DFT results

ωB97M-V/SMD//B3LYP-D4 predicts that Si–Sb bond cleavage in SiF3–SbH2 (cluster model of Sb-doped Si) by aqueous HF2⁻ (3 further explicit waters, etchant at 1 mol/L, associative path) (remark: this method missed its lab check) has a reactant complex (RC) electronic energy relative to infinitely separated reactants of -32.2 kJ/mol, an electronic energy of the first transition state (Si-F bond formation) relative to the separated reactants of -33.7 kJ/mol, a first-intermediate (adduct) electronic energy relative to the free reactants of -75.5 kJ/mol, a SCF energy of TS2 relative to the separated reactants, Si-F bond making with H transfer of -54.8 kJ/mol, an electronic energy change on forming the second intermediate (an adduct) from the isolated reactants of -84.5 kJ/mol and an electronic energy of INT3 with respect to the isolated reactants, scissile bond broken and a new group attached to the central atom of -78.2 kJ/mol.
ωB97M-V/SMD//B3LYP-D4 predicts that the aqueous cleavage of the In-As bond of In(OH)2(H2O)-AsH2 (a cluster model of InAs) by OH⁻ (6 further explicit waters, etchant at 1 mol/L, hydrolysis) (remark: this method missed its lab check; includes the metal's uptake of water; the metal may hold too few waters) has a reactant complex (RC) electronic energy relative to infinitely separated reactants of -121.6 kJ/mol, an electronic energy of the first transition state relative to the separated reactants (In-As breaks) of -18.5 kJ/mol, an electronic energy of the intermediate relative to the separated reactants (with the bond broken and no new group other than water on the metal) of -22.7 kJ/mol, a second-step (H transfer) transition-state electronic energy relative to the reactants at infinite separation of 0.0 kJ/mol and an electronic energy of the post-reaction complex with respect to the separated reactants of -56.8 kJ/mol.
ωB97M-V/SMD//B3LYP-D4 predicts that the aqueous cleavage of the Ti-O bond of Ti(OSiH3)2(OH)-OSiH3 (a cluster model of a silicate of Ti) by HF2⁻ (3 further explicit waters, etchant at 1 mol/L, a path on which the metal first binds the new group) (remark: this method missed its lab check; includes the metal's uptake of water; the metal may hold too few waters; forms with a further bridge, which can be much lower, were left out) has a reactant complex (RC) electronic energy relative to infinitely separated reactants of -82.4 kJ/mol, an E_elec rel. to isolated reactants (TS1, Ti-F formation/H transfer) of -62.4 kJ/mol, a ΔE_elec(separated reactants → IM1, bond unbroken, new metal-bound group other than H2O) of -116.6 kJ/mol, an E_el(TS2, Ti–F forming) − E_el(separated reactants) of -80.8 kJ/mol, an electronic energy ΔE of intermediate 2 measured from the isolated reactants, with the bond retained and a new non-aqua ligand on the metal of -139.1 kJ/mol and an electronic energy of the third saddle point (H transfer) relative to the separated-reactant limit of -91.4 kJ/mol.
ωB97M-V/SMD//B3LYP-D4 predicts that the aqueous cleavage of the Mo-O bond of MoO2(OH)-OMoO2OH (a cluster model of MoO3) by water (1 further explicit water, in pure water, hydrolysis) (remark: this method missed its lab check; includes the metal's uptake of water; the metal may hold too few waters; forms with a further bridge, which can be much lower, were left out) has a reactant complex (RC) electronic energy relative to infinitely separated reactants of -58.1 kJ/mol, an electronic energy of the transition state relative to the separated reactants (Mo-O breaks and 2 H transfers) of -11.7 kJ/mol and an electronic energy of the post-reaction complex with respect to the separated reactants of -29.7 kJ/mol.
ωB97M-V/SMD//B3LYP-D4 predicts that the aqueous oxidation of the Si-Ge bond of Si(OH)3-Ge(SiH3)3 (a cluster model of SiGe) by H2O2 (3 further explicit waters, etchant at 1 mol/L, multistep oxidation) (remark: this method missed its lab check) has a reactant complex (RC) electronic energy relative to infinitely separated reactants of -48.6 kJ/mol, an E_elec rel. to isolated reactants (TS1, Si-O formation/H transfer) of 8.8 kJ/mol, an E_el(adduct intermediate) − E_el(separated reactants) of 2.0 kJ/mol, an electronic energy of the second transition state relative to the separated reactants (Ge-O forms, Si-Ge breaks, O-O breaks and 2 H transfers) of 22.5 kJ/mol and an electronic energy of the post-reaction complex with respect to the separated reactants of -501.3 kJ/mol.
ωB97M-V/SMD//B3LYP-D4 gives cleavage of the Si-O bond at Si(CH3)2-O by the HF2⁻ anion in water, low-κ organosilicate ring model Si(CH3)2O(SiH2O)2 (3 further explicit waters, etchant at 1 mol/L, associative path) (remark: this method missed its lab check) a reactant complex (RC) electronic energy relative to infinitely separated reactants of -26.3 kJ/mol, an electronic energy of the first transition state (Si-F bond formation) relative to the separated reactants of 28.4 kJ/mol, an E_el(adduct intermediate) − E_el(separated reactants) of -0.4 kJ/mol, an E_elec(TS2, Si–O breaking and H transfer) − E_elec(separated reactants) of 10.2 kJ/mol and an electronic energy of the post-reaction complex with respect to the separated reactants of -48.9 kJ/mol.
ωB97M-V/SMD//B3LYP-D4 gives HF attack with Si–N bond breaking at the SiF2-NH site of a SiF2NH(SiH2NH) ring cluster representing silicon nitride in aqueous medium (3 further explicit waters, etchant at 1 mol/L, associative path) (remark: this method missed its lab check) a reactant complex (RC) electronic energy relative to infinitely separated reactants of -19.1 kJ/mol, an E_elec rel. to isolated reactants (TS1, Si-F formation/H transfer) of -14.0 kJ/mol, a first-intermediate (adduct) electronic energy relative to the free reactants of -40.3 kJ/mol, an electronic energy of the second transition state (2 hydrogen transfers) with respect to the isolated reactants of -38.6 kJ/mol, an electronic energy change on forming the second intermediate (an adduct) from the isolated reactants of -134.0 kJ/mol and an electronic energy of TS3 (Si-N bond cleavage) relative to the separated reactants of -126.5 kJ/mol.
ωB97M-V/SMD//B3LYP-D4 predicts that Si–C bond cleavage by aqueous F⁻ in the low-k organosilicate cluster model Si(OH)3-CH3 (2 further explicit waters, etchant at 1 mol/L, associative path) (remark: this method missed its lab check) has a reactant complex (RC) electronic energy relative to infinitely separated reactants of -65.8 kJ/mol, an electronic energy of the first transition state (Si-F bond formation) relative to the separated reactants of -23.5 kJ/mol, an E_el(adduct intermediate) − E_el(separated reactants) of -36.8 kJ/mol, an E_elec(TS2, Si–C breaking and H transfer) − E_elec(separated reactants) of 94.2 kJ/mol and an electronic energy of the post-reaction complex with respect to the separated reactants of -120.3 kJ/mol.
ωB97M-V/SMD//B3LYP-D4 predicts that the aqueous oxidation of the Si-Sb bond of SiH2(OH)-SbH2 (a cluster model of antimony-doped silicon) by peracetic acid with HF (3 further explicit waters, etchant at 1 mol/L, its parts already together, one-step oxidation) (remark: this method missed its lab check) has a reactant complex (RC) electronic energy relative to infinitely separated reactants of -35.5 kJ/mol, an electronic energy of the transition state relative to the separated reactants (Si-O forms, Sb-O forms, Si-Sb breaks, O-O breaks and 5 H transfers) of 22.4 kJ/mol and an electronic energy of the post-reaction complex with respect to the separated reactants of -491.7 kJ/mol.
ωB97M-V/SMD//B3LYP-D4 predicts that the Si-O bond-breaking step in the aqueous etch of Si(OSiH3)(CH3)2-OSiH3 (low-k organosilicate glass cluster model) by two HF (3 further explicit waters, etchant at 1 mol/L, its parts already together, direct path with no adduct) (remark: this method missed its lab check) has a reactant complex (RC) electronic energy relative to infinitely separated reactants of -30.2 kJ/mol, a relative electronic energy of the saddle point, Si-F formation, Si-O rupture and 5 H transfers, referenced to the infinitely separated reactants of 16.3 kJ/mol and an electronic energy of the post-reaction complex with respect to the separated reactants of -39.1 kJ/mol.
ωB97M-V/SMD//B3LYP-D4 predicts that the aqueous cleavage of the W-O bond of WO2(OH)-OWO2OH (a cluster model of WO3) by H3PO4 (2 further explicit waters, etchant at 1 mol/L, a path on which the metal first binds the new group) (remark: this method missed its lab check; includes the metal's uptake of water; the metal may hold too few waters; forms with a further bridge, which can be much lower, were left out) has a reactant complex (RC) electronic energy relative to infinitely separated reactants of -99.3 kJ/mol, an electronic energy of the first transition state (W-O bond formation) relative to the separated reactants of -98.9 kJ/mol, an electronic energy of the uncleaved intermediate with a new non-water group attached to the metal, relative to the sum of the isolated reactant energies of -118.8 kJ/mol, an E_el(TS2, W–O cleavage) − E_el(separated reactants) of -73.3 kJ/mol and an electronic energy of the post-reaction complex with respect to the separated reactants of -90.4 kJ/mol.
ωB97M-V/SMD//B3LYP-D4 gives the aqueous cleavage of the Si-C bond of Si(OH)2-CH2 in the ring Si(OH)2CH2(SiH2CH2) (a cluster model of SiC or SiCO) by F⁻ (3 further explicit waters, etchant at 1 mol/L, associative path) (remark: this method missed its lab check) a reactant complex (RC) electronic energy relative to infinitely separated reactants of -57.7 kJ/mol, an electronic energy of the first transition state (Si-F bond formation) relative to the separated reactants of -23.5 kJ/mol, an E_el(adduct intermediate) − E_el(separated reactants) of -40.1 kJ/mol, an E_elec(TS2, Si–C breaking and H transfer) − E_elec(separated reactants) of -9.3 kJ/mol and an electronic energy of the post-reaction complex with respect to the separated reactants of -203.4 kJ/mol.
ωB97M-V/SMD//B3LYP-D4 gives the wet-etch reaction in which aqueous F⁻ breaks the Ge-H bond of a Ge(GeH3)(SiH3)2-H cluster modeling SiGe (3 further explicit waters, etchant at 1 mol/L, direct path with no adduct) (remark: this method missed its lab check) a reactant complex (RC) electronic energy relative to infinitely separated reactants of -24.4 kJ/mol, an electronic energy of the transition state relative to the separated reactants (Ge-F forms, Ge-H breaks and H transfer) of 126.9 kJ/mol and an electronic energy of the post-reaction complex with respect to the separated reactants of 15.0 kJ/mol.
ωB97M-V/SMD//B3LYP-D4 gives the aqueous cleavage of the Si-Ge bond of SiH2(GeH3)-GeH3 (a cluster model of SiGe) by water (1 further explicit water, in pure water, direct path with no adduct) (remark: this method missed its lab check) a reactant complex (RC) electronic energy relative to infinitely separated reactants of -15.6 kJ/mol, a TS ΔE_el vs. isolated reactants (Si-O forming, Si-Ge breaking, H transfer) of 105.7 kJ/mol and an electronic energy of the post-reaction complex with respect to the separated reactants of -63.9 kJ/mol.
ωB97M-V/SMD//B3LYP-D4 gives HF2⁻-mediated Si–O bond scission in the SiO2 model cluster Si(OH)2F-OSi(OH)3 in water (2 further explicit waters, etchant at 1 mol/L, associative path) (remark: this method missed its lab check) a reactant complex (RC) electronic energy relative to infinitely separated reactants of -79.8 kJ/mol, an electronic energy of the first transition state (Si-F bond formation) relative to the separated reactants of -53.1 kJ/mol, an E_el(adduct intermediate) − E_el(separated reactants) of -77.9 kJ/mol, an E_elec(TS2, Si–O breaking and H transfer) − E_elec(separated reactants) of -47.6 kJ/mol and an electronic energy of the post-reaction complex with respect to the separated reactants of -98.6 kJ/mol.
ωB97M-V/SMD//B3LYP-D4 gives F⁻-mediated splitting of Si(OH)2F-GeH3 (SiGe model cluster) at its Si–Ge bond under aqueous conditions (3 further explicit waters, etchant at 1 mol/L, associative path) (remark: this method missed its lab check) a reactant complex (RC) electronic energy relative to infinitely separated reactants of -62.4 kJ/mol, an electronic energy of the first transition state (Si-F bond formation) relative to the separated reactants of -48.0 kJ/mol, a first-intermediate (adduct) electronic energy relative to the free reactants of -77.4 kJ/mol, an E_el(TS2, Si–Ge cleavage) − E_el(separated reactants) of -37.3 kJ/mol, a relative electronic energy of the second intermediate (bond cleaved, new group at the center, separated reactants set to zero) of -58.3 kJ/mol and an electronic energy of the third saddle point (H transfer) relative to the separated-reactant limit of -44.3 kJ/mol.
ωB97M-V/SMD//B3LYP-D4 gives the aqueous cleavage of the B-O bond of B(OH)2-OSi(OH)3 (a cluster model of borosilicate glass) by acid hydrolysis with H3O⁺ (4 further explicit waters, etchant at 1 mol/L, associative path) (remark: this method missed its lab check; probably too high, as the hydronium must stay beside the bond) a reactant complex (RC) electronic energy relative to infinitely separated reactants of -45.8 kJ/mol, an electronic energy of the first transition state (B-O bond formation) relative to the separated reactants of -15.0 kJ/mol, a first-intermediate (adduct) electronic energy relative to the free reactants of -29.8 kJ/mol, a second-step (H transfer) transition-state electronic energy relative to the reactants at infinite separation of -10.1 kJ/mol, an electronic energy change on forming the second intermediate (an adduct) from the isolated reactants of -10.6 kJ/mol and a relative electronic energy of TS3 (B–O scission with H transfer, separated reactants = 0) of -6.0 kJ/mol.
ωB97M-V/SMD//B3LYP-D4 gives the oxidation of the Ge–Si bond in the SiGe cluster model GeH2(SiH3)-SiH3 by H2O2 in aqueous solution (1 further explicit water, etchant at 1 mol/L, multistep oxidation) (remark: this method missed its lab check) a reactant complex (RC) electronic energy relative to infinitely separated reactants of -17.0 kJ/mol, an electronic energy of the first transition state (Si-O bond formation) relative to the separated reactants of 88.9 kJ/mol, an electronic energy of the intermediate relative to separated reactants, bond intact of 81.9 kJ/mol, an electronic energy of the second transition state relative to the separated reactants (Ge-O forms, Ge-Si breaks and O-O breaks) of 87.7 kJ/mol and an electronic energy of the post-reaction complex with respect to the separated reactants of -449.6 kJ/mol.
ωB97M-V/SMD//B3LYP-D4 gives HF-induced splitting of Si(GeH3)(OH)2-GeH3 (SiGe model cluster) at its Si–Ge bond under aqueous conditions (4 further explicit waters, etchant at 1 mol/L, associative path) (remark: this method missed its lab check) a reactant complex (RC) electronic energy relative to infinitely separated reactants of -45.2 kJ/mol, an electronic energy change from the isolated reactants to the first TS (silicon–fluorine bond formation and 3 hydrogen transfers) of -16.2 kJ/mol, a first-intermediate (adduct) electronic energy relative to the free reactants of -32.3 kJ/mol, an E_el(TS2, Si–Ge cleavage) − E_el(separated reactants) of -16.0 kJ/mol, a relative electronic energy of the second intermediate (bond cleaved, new group at the center, separated reactants set to zero) of -27.3 kJ/mol and an electronic energy of the third saddle point (H transfer) relative to the separated-reactant limit of -28.2 kJ/mol.
ωB97M-V/SMD//B3LYP-D4 predicts that hydrolysis of the Si–O bond in the SiO2 cluster model SiF3-OSi(OH)3 by H2O in aqueous solution (1 further explicit water, in pure water, associative path) (remark: this method missed its lab check) has a reactant complex (RC) electronic energy relative to infinitely separated reactants of -40.2 kJ/mol, an electronic energy of the first transition state (Si-O bond formation) relative to the separated reactants of -37.6 kJ/mol, a first-intermediate (adduct) electronic energy relative to the free reactants of -39.5 kJ/mol, a second-step (H transfer) transition-state electronic energy relative to the reactants at infinite separation of -28.4 kJ/mol, an electronic energy change on forming the second intermediate (an adduct) from the isolated reactants of -36.1 kJ/mol and an IM3 adduct electronic energy (vs. free reactants) of -21.5 kJ/mol.
ωB97M-V/SMD//B3LYP-D4 predicts that the B-O bond of BF2-OSi(OH)3 (model cluster of borosilicate glass) cleaved in water by HF with added H3PO4 (3 further explicit waters, etchant at 1 mol/L, its parts already together, associative path) (remark: this method missed its lab check) has a reactant complex (RC) electronic energy relative to infinitely separated reactants of -48.3 kJ/mol, an electronic energy change from the isolated reactants to the first TS (boron–fluorine bond formation and 2 hydrogen transfers) of -44.6 kJ/mol, a first-intermediate (adduct) electronic energy relative to the free reactants of -122.3 kJ/mol, a second-step (H transfer) transition-state electronic energy relative to the reactants at infinite separation of -91.1 kJ/mol, an electronic energy change on forming the second intermediate (an adduct) from the isolated reactants of -96.6 kJ/mol and an electronic energy of the post-reaction complex with respect to the separated reactants of -105.6 kJ/mol.
ωB97M-V/SMD//B3LYP-D4 predicts that the aqueous cleavage of the Si-C bond of SiF3-CH2SiH3 (a cluster model of SiC or SiCO) by F⁻ with NH4⁺ (3 further explicit waters, etchant at 1 mol/L, its parts already together, associative path) (remark: this method missed its lab check) has a reactant complex (RC) electronic energy relative to infinitely separated reactants of -6.6 kJ/mol, an electronic energy of the first transition state relative to the separated reactants (Si-F forms and Si-O forms) of 10.7 kJ/mol, an E_el(adduct intermediate) − E_el(separated reactants) of -64.6 kJ/mol, an E_elec(TS2, Si–C breaking and H transfer) − E_elec(separated reactants) of 48.1 kJ/mol and an electronic energy of the post-reaction complex with respect to the separated reactants of -162.1 kJ/mol.
ωB97M-V/SMD//B3LYP-D4 predicts that the aqueous cleavage of the Si-C bond of Si(OH)3-CH2Si(OH)3 (a cluster model of SiC or SiCO) by water (3 further explicit waters, in pure water, associative path) (remark: this method missed its lab check) has a reactant complex (RC) electronic energy relative to infinitely separated reactants of -51.8 kJ/mol, an electronic energy change from the isolated reactants to the first TS (silicon–oxygen bond formation and 2 hydrogen transfers) of 36.3 kJ/mol, an E_el(adduct intermediate) − E_el(separated reactants) of 27.8 kJ/mol, an electronic energy change from the separated reactants to the second transition state, in which the Si–C bond is cleaved and 3 H transfers take place of 112.7 kJ/mol and an electronic energy of the post-reaction complex with respect to the separated reactants of -136.3 kJ/mol.
ωB97M-V/SMD//B3LYP-D4 gives the aqueous oxidation of the Si-P bond of SiH2(OH)-PH2 (a cluster model of phosphorus-doped silicon) by H2O2 with NH3 (3 further explicit waters, etchant at 1 mol/L, its parts already together, multistep oxidation) (remark: this method missed its lab check) a reactant complex (RC) electronic energy relative to infinitely separated reactants of -40.0 kJ/mol, an electronic energy of the first transition state (Si-O bond formation) relative to the separated reactants of -14.7 kJ/mol, an E_el(adduct intermediate) − E_el(separated reactants) of -34.5 kJ/mol, a ΔE(TS2) relative to separated reactants, P-O formation with Si-P and O-O cleavage and H transfer of -10.3 kJ/mol and an electronic energy of the post-reaction complex with respect to the separated reactants of -440.1 kJ/mol.
ωB97M-V/SMD//B3LYP-D4 gives the aqueous oxidation of the Ge-Si bond of GeH2-Si on an edge of a ten-atom cage cut from silicon and capped with H, as on a (100) face, with Si elsewhere (a cluster model of SiGe) by peracetic acid (3 further explicit waters, etchant at 1 mol/L, multistep oxidation) (remark: this method missed its lab check) a reactant complex (RC) electronic energy relative to infinitely separated reactants of -34.3 kJ/mol, an electronic energy of the first transition state (Si-O bond formation) relative to the separated reactants of 44.4 kJ/mol, an electronic energy of the intermediate relative to separated reactants, bond intact of 43.5 kJ/mol, an electronic energy of the second transition state relative to the separated reactants (Ge-O forms, Ge-Si breaks, O-O breaks and H transfer) of 60.4 kJ/mol and an electronic energy of the post-reaction complex with respect to the separated reactants of -437.9 kJ/mol.
ωB97M-V/SMD//B3LYP-D4 predicts that the aqueous cleavage of the Si-C bond of Si(OH)2F-CH2SiH3 (a cluster model of SiC or SiCO) by water (helped by NH3) (3 further explicit waters, etchant at 1 mol/L, associative path) (remark: this method missed its lab check) has a reactant complex (RC) electronic energy relative to infinitely separated reactants of -54.2 kJ/mol, an E_elec rel. to isolated reactants (TS1, Si-O formation/H transfer) of -15.1 kJ/mol, an E_el(adduct intermediate) − E_el(separated reactants) of -51.2 kJ/mol, an E_elec(TS2, Si–C breaking and H transfer) − E_elec(separated reactants) of 62.6 kJ/mol and an electronic energy of the post-reaction complex with respect to the separated reactants of -125.9 kJ/mol.
ωB97M-V/SMD//B3LYP-D4 gives the oxidation of the Si-C bond of the cluster Si(OH)2F-CH2SiH3, modelling SiC or SiCO, by aqueous CH₃COOOH (3 further explicit waters, etchant at 1 mol/L, multistep oxidation) (remark: this method missed its lab check) a reactant complex (RC) electronic energy relative to infinitely separated reactants of -45.3 kJ/mol, an E_elec rel. to isolated reactants (TS1, Si-O formation/H transfer) of 3.4 kJ/mol, an E_el(adduct intermediate) − E_el(separated reactants) of -12.3 kJ/mol and an electronic energy of the post-reaction complex with respect to the separated reactants of -367.7 kJ/mol.
ωB97M-V/SMD//B3LYP-D4 gives the Si-C bond of Si(OH)3-CH2F cleaved by water in aqueous solution (a cluster model of an as-made or plasma-treated low-k film) (3 further explicit waters, in pure water, associative path) (remark: this method missed its lab check) a reactant complex (RC) electronic energy relative to infinitely separated reactants of -39.8 kJ/mol, an electronic energy change from the isolated reactants to the first TS (silicon–oxygen bond formation and 2 hydrogen transfers) of 27.3 kJ/mol, an E_el(adduct intermediate) − E_el(separated reactants) of 20.2 kJ/mol, an electronic energy change from the separated reactants to the second transition state, in which the Si–C bond is cleaved and 2 H transfers take place of 122.1 kJ/mol and an electronic energy of the post-reaction complex with respect to the separated reactants of -146.8 kJ/mol.
ωB97M-V/SMD//B3LYP-D4 predicts that hydrolysis of the Si–N bond in the SiCN cluster model SiF3-NHSi(CH3)3 by H2O in aqueous solution (3 further explicit waters, in pure water, associative path) (remark: this method missed its lab check) has a reactant complex (RC) electronic energy relative to infinitely separated reactants of -24.6 kJ/mol, an electronic energy of the first transition state (Si-O bond formation) relative to the separated reactants of -28.7 kJ/mol, a first-intermediate (adduct) electronic energy relative to the free reactants of -37.4 kJ/mol, a second-step (H transfer) transition-state electronic energy relative to the reactants at infinite separation of -25.3 kJ/mol, an electronic energy change on forming the second intermediate (an adduct) from the isolated reactants of -38.1 kJ/mol and an electronic energy of the third saddle point (H transfer) relative to the separated-reactant limit of -37.6 kJ/mol.
ωB97M-V/SMD//B3LYP-D4 predicts that H3PO4-induced splitting of SiH(GeH3)2-OH (SiGe model cluster) at its Si–O bond under aqueous conditions (3 further explicit waters, etchant at 1 mol/L, direct path with no adduct) (remark: this method missed its lab check) has a reactant complex (RC) electronic energy relative to infinitely separated reactants of -45.8 kJ/mol, an electronic energy of the transition state relative to the separated reactants (Si-O forms, Si-O breaks and H transfer) of 0.2 kJ/mol and an electronic energy of the post-reaction complex with respect to the separated reactants of -58.8 kJ/mol.